Calculated properties

At the r2SCAN meta-GGA level, the Ti-Pd-Sn compound TiPd15Sn4 [#123] shows an electron occupation of the 5p subshell per tin atom of 2.4 and a DOS-weighted average of E − EF over occupied Sn 5p states of -4.39 eV.
According to r²SCAN+rVV10 shifted to the HSE06 gap, CdIn2I2Cl2 [C2/m] has a 589 nm refractive index for polarization 56° off the c-axis of 2.41, a refractive index at 589 nm for light polarized along b of 2.51 and a real part of the refractive index at 589 nm with the electric field 21° off the a axis of 2.57.
According to r2SCAN meta-GGA, the Ca-Zr-Ti-Ir compound CaZrTiIr2 [#119] has an Ir–Ir nearest-neighbor distance of 2.57 Å, a nearest-neighbour bond length d(Ti–Ir) of 2.63 Å, a nearest-neighbour bond length d(Zr–Ir) of 2.63 Å and a nearest-neighbour bond length d(Ca–Ir) of 3.35 Å.
At the r2SCAN meta-GGA level, IrSiS [#14] shows a ∂Eg/∂p of 13.5 meV/GPa, a calculated derivative of the band gap with respect to ln V of -2.28 eV, a calculated volume deformation potential of the minimum direct band gap of -2.23 eV and a bulk modulus of 168 GPa.